Calculated properties

r2SCAN+rVV10 gives the band of the O-H stretch of hydrogen-bonded OH bonded to Si (one mode per cell) at the reacting site after the step O-SiMe3* + MgCp2 → O-Mg(C5H5)* + Si(C5H5)Me3 (earlier: SiMe3(NMe2) binds at O-H and loses NMe2 as HNMe2) on α-cristobalite SiO$_{2}$(101) slab bearing 4.9 single silanols (≡Si-OH) per square nanometer of surface (simulation cell of 1.6 nm²) (remark: not checked against measurements; the product may have lower forms) an IR intensity per cell with the field normal to the surface of 3.6 km/mol.
rev-vdW-DF2 gives the band of the rock of CH3 bonded to C (mixed with the C-C stretch of CH3 bonded to C; rock of CH3 bonded to N; the lower in wavenumber of 2 such; 3 modes per cell) at the reacting site after the step Hf(NEtMe)4 → Hf(NEtMe)3* + NEtMe* on bare p(2x2) Si(100) slab with buckled Si–Si dimers (simulation cell of 1.2 nm²) (remark: not checked against measurements; the product may have lower forms) an IR intensity per cell with the field normal to the surface of 0.6 km/mol.
PBEsol gives the band of the symmetric N-H stretch of weakly hydrogen-bonded NH2 bonded to Si (one mode per cell) at the reacting site before the step N-H* + SiMe3(NMe2) → N-SiMe3* + HNMe2 on amorphous Si$_{3}$N$_{4}$ at surface coverages of 4.3 nm⁻² for NH$_{2}$ and 4.3 nm⁻² for NH (simulation cell of 1.2 nm²) (remark: not checked against measurements; one small patch, and a learned potential made the glass; rough, from few k-points) a per-cell infrared absorption intensity summed over x and y in the surface plane of 91 km/mol.